DFT results

C17H8Fe2O5 [P-1, #2] by r²SCAN+rVV10 -> average net Bader charge per Fe atom 0.83 e, average net Bader charge per H atom 0.09 e, average net Bader charge per C atom 0.21 e, average net Bader charge per O atom -1.21 e
hexagonal Pm2O3 by r2SCAN -> average net Bader charge per Pm atom 2.14 e, average net Bader charge per O atom -1.43 e
Ga12 Mg6 Rh1 [R-3, #148] by r2SCAN -> orbital-resolved DOS at EF for Rh 4d (eV⁻¹ per Rh atom) 0.43, orbital-resolved DOS at EF for Ga 4s (eV⁻¹ per Ga atom) 0.098, orbital-resolved DOS at EF for Ga 4p (eV⁻¹ per Ga atom) 0.30
Ag1 Cs2 I6 Y1 [Fm-3m, #225] by r²SCAN+rVV10 -> Cs-site Vzz 0.00 ×10²¹ V/m², Ag-site Vzz 0.00 ×10²¹ V/m², Y-site Vzz 0.00 ×10²¹ V/m², I-site Vzz 21.9 ×10²¹ V/m², iodine electric field gradient (EFG) asymmetry parameter 0.00, I NQCC (absolute value) 364 MHz
La2InSn5 [Pbam] by r2SCAN -> density of states at the Fermi level with spin-orbit coupling 0.48 per eV per atom
Cl3 H1 Rb4 [Cmmm, #65] by r²SCAN+rVV10 -> calculated direct gap Eg^dir 4.31 eV
Ag3 Se3 Y1 [P-31m, #162] by r2SCAN -> energy above the convex hull 29 meV per atom, cohesive energy per atom 3.75 eV/atom, mass density 6.50 g/cm3
Br1 N2 Sr2 [C2/c, #15] by r2SCAN -> magnetization M 0.00 μ_B/atom
Li2 Np1 O6 Sc1 [R3, #146] by r2SCAN -> electron occupation of the 2p subshell per oxygen atom 4.7, VBM-referenced center of mass of the occupied O 2p partial DOS -2.05 eV
Ga2 S3 Se1 Zn1 [P1, #1] by r2SCAN -> electron effective mass along an axis tilted 17 degrees from [10−1] 0.22 mₑ, electron effective mass along an axis tilted 23 degrees from [1−10] 0.23 mₑ, electron effective mass me* at 16° from the (001) normal 0.28 mₑ
K1 S4 Si1 Yb1 [P2_1, #4] by r²SCAN shifted to the HSE06 gap -> refractive index in the long-wavelength limit 2.20, high-frequency dielectric constant ε∞ 4.85, refractive index at 589 nm 2.77, optical anisotropy Δn in the long-wavelength limit 0.204, birefringence (λ = 589 nm) 0.554, threshold energy for direct absorption of 1 per micrometer 2.05 eV
ScNbNi4Al2 [P4/mmm] by r2SCAN -> electron occupation of the 3d subshell per scandium atom 2.0, centroid of the occupied Sc 3d PDOS (EF = 0) -2.62 eV, electron occupation of the 4d subshell per niobium atom 4.4, centroid of the occupied Nb 4d PDOS (EF = 0) -3.20 eV, electron occupation of the 3d subshell per nickel atom 8.9, centroid of the occupied Ni 3d PDOS (EF = 0) -2.25 eV